r2SCAN molecular dynamics predicts that one impact of a neutral 35 eV Ar atom on bare TiN(100) (incident along the normal, aimed at a point 0.1 Å from the highest atom, which is N, on a line that passes 0.10 Å from N at the top and 0.10 Å from Ti 2.2 Å below the top, slab at 0 K, depths below the host's highest atom, negative above it) (remark: one trajectory, not a mean) has a gain in potential energy (at 188 fs) of 12.66 eV and a gain in potential energy (at 229.8 fs) of 10.36 eV.

r2SCAN molecular dynamics gives the recoil ejection of AlF from the surface of F-modified Al(110) (2.2 F nm⁻² added to the bare surface) (AlF group with 7 Al–Al bonds to the solid and its Al at 1.67 Å below the outermost atom, launched as a whole with 2.483 eV along the outward normal, 0.90 nm² surface cell, T = 0 K, single trajectory) a gain in potential energy (at 16.58 fs) of 0.36 eV, a gain in potential energy (at 35.56 fs) of 0.98 eV, a gain in potential energy (at 58.45 fs) of 1.50 eV, a gain in potential energy (at 84.6 fs) of 1.83 eV, a gain in potential energy (at 120.56 fs) of 2.11 eV and a gain in potential energy (at 166.33 fs) of 2.19 eV.

r2SCAN molecular dynamics predicts that the recoil ejection of SiHO from the surface of Si<sub>0.5</sub>Ge<sub>0.5</sub>(100)-(2×1) with one H on each dimer atom, then O added at 0.8 per nm² (kick along the outward normal to the group SiHO as a whole with ligands that it shared with its neighbours, which has 1 Si-Si, 1 Si-Ge and 1 O-Si bonds to the surface and whose Si lies 1.38 Å below the highest atom, 1.22 nm² cell at 0 K, one trajectory after a recoil of 10.59 eV) has a gain in potential energy (at 8.12 fs) of 1.70 eV, a gain in potential energy (at 17.01 fs) of 4.01 eV, a gain in potential energy (at 27.51 fs) of 5.66 eV, a gain in potential energy (at 41.01 fs) of 6.36 eV, a gain in potential energy (at 54.51 fs) of 6.58 eV and a gain in potential energy (at 71.01 fs) of 6.69 eV.

r2SCAN molecular dynamics predicts that the recoil ejection of F from the surface of F-modified Mo(110) (10.7 F nm⁻² added to the bare surface) (T = 0 K, cell area A = 0.84 nm², E<sub>recoil</sub> = 5.576 eV, outward and ⊥ surface, outermost F bound to 2 substrate Mo atoms, single trajectory) has a gain in potential energy (at 7.44 fs) of 1.22 eV, a gain in potential energy (at 16.38 fs) of 2.81 eV, a gain in potential energy (at 25.77 fs) of 3.78 eV, a gain in potential energy (at 40.13 fs) of 4.40 eV and a gain in potential energy (at 57.38 fs) of 4.61 eV.

r2SCAN molecular dynamics predicts that the recoil ejection of Ga(OH2) from the surface of initially bare amorphous InGaZnO4, then modified (added HCl: 12.0 per nm²) (kick along the outward normal to the group Ga(OH2) as a whole, which has 4 Ga-O bonds to the surface and whose Ga lies 6.90 Å below the highest atom, 1.16 nm² cell at 0 K, one trajectory after a recoil of 20.41 eV) (remark: may be off, as the trajectory didn't conserve energy well; a learned potential made the glass) has a gain in potential energy (at 78.57 fs) of 8.99 eV, a gain in potential energy (at 95.56 fs) of 9.11 eV, a gain in potential energy (at 122.76 fs) of 8.41 eV, a gain in potential energy (at 147.21 fs) of 8.83 eV, a gain in potential energy (at 165.12 fs) of 8.84 eV and a gain in potential energy (at 180.3 fs) of 8.62 eV.

r2SCAN molecular dynamics predicts that one impact of a neutral 50 eV Ar atom on GaN(0001) with 75% of a monolayer of Cl, counted per top Ga atom (normal incidence, trajectory passing 1.65 Å from a Cl atom 1.8 Å above the top and 1.91 Å from a Cl atom 1.8 Å above the top, slab at 0 K, depth measured down from the host's highest atom, negative above it) (remark: the total energy wasn't well conserved; one trajectory, not a mean) has a gain in potential energy (at 664.4 fs) of 18.13 eV.

r2SCAN molecular dynamics gives the recoil ejection of HfBr from the surface of amorphous HfO2 with 6.7 OH per nm², then modified (OH replaced by Br: 1.7 per nm²) (kick along the outward normal to the group HfBr as a whole, which has 5 Hf-O bonds to the surface and whose Hf lies 2.58 Å below the highest atom, 1.19 nm² cell at 0 K, one trajectory after a recoil of 16.45 eV) (remark: may be off, as the trajectory didn't conserve energy well; a learned potential made the glass) a gain in potential energy (at 172.28 fs) of 11.69 eV, a gain in potential energy (at 223.28 fs) of 12.77 eV, a gain in potential energy (at 271.28 fs) of 11.96 eV and a gain in potential energy (at 323.1 fs) of 13.15 eV.

r2SCAN molecular dynamics predicts that one impact of a neutral 50 eV Ar atom on initially clean buckled-dimer Si(100)-p(2×2) with 13.5 F atoms added per nm² (impact at θ<sub>i</sub> = 55°, aimed 1.98 Å off F lying 1.0 Å above the top and 0.81 Å off F lying 0.9 Å above the top, slab held at 0 K, depths counted downward from the highest host atom, negative above it) (remark: one trajectory, not a mean) has a gain in potential energy (at 162.8 fs) of 25.51 eV and a gain in potential energy (at 538.4 fs) of 15.15 eV.

r2SCAN molecular dynamics predicts that one impact of a neutral 50 eV Ar atom on bare α-quartz SiO2(0001), closed by siloxane bridges (incident along the normal, aimed at a point 0.1 Å from the highest Si atom, on a line that passes 1.57 Å from O at the top and 1.51 Å from O 0.1 Å below the top, slab at 0 K, depths below the host's highest atom, negative above it) (remark: one trajectory, not a mean) has a gain in potential energy (at 0.8 fs) of -0.03 eV, a gain in potential energy (at 5 fs) of 0.12 eV, a gain in potential energy (at 9.2 fs) of 1.56 eV, a gain in potential energy (at 13.6 fs) of 8.71 eV, a gain in potential energy (at 18.9 fs) of 29.92 eV and a gain in potential energy (at 20.1 fs) of 28.94 eV.

r2SCAN molecular dynamics predicts that one impact of a neutral 50 eV Ar atom on free monolayer of h-BN (incident at 75° from the normal, on a line that passes 1.94 Å from N at the top and 1.56 Å from B at the top, slab at 0 K, depths below the host's highest atom, negative above it) (remark: one trajectory, not a mean) has a gain in potential energy (at 158.3 fs) of 2.09 eV.

r2SCAN molecular dynamics gives the recoil ejection of AlF from the surface of fluorinated α-Al2O3(1-102), with 8.2 terminal F and 8.2 bridging F per nm² (kick along the outward normal to the group AlF as a whole, which has 3 Al-O and 2 Al-F bonds to the surface and whose Al lies 1.57 Å below the highest atom, 1.22 nm² cell at 0 K, one trajectory after a recoil of 15.79 eV) a gain in potential energy (at 58.6 fs) of 9.68 eV, a gain in potential energy (at 70.55 fs) of 9.79 eV, a gain in potential energy (at 83.02 fs) of 9.88 eV and a gain in potential energy (at 95.68 fs) of 10.17 eV.

r2SCAN molecular dynamics predicts that one impact of a neutral 5 eV O atom on reconstructed β-Si<sub>3</sub>N<sub>4</sub>(0001) without any termination (0° off-normal, 0 K slab, initial line of flight 1.78 Å from N (z = 0.8 Å) and 0.46 Å from Si (z = 1.9 Å), depth z positive into the slab from the outermost host atom) (remark: the total energy wasn't well conserved; one trajectory, not a mean) has a gain in potential energy (at 1.1 fs) of -0.18 eV, a gain in potential energy (at 9.1 fs) of -0.39 eV, a gain in potential energy (at 16.8 fs) of -0.40 eV, a gain in potential energy (at 24.8 fs) of -0.35 eV, a gain in potential energy (at 31.3 fs) of 3.49 eV and a gain in potential energy (at 40.2 fs) of 1.29 eV.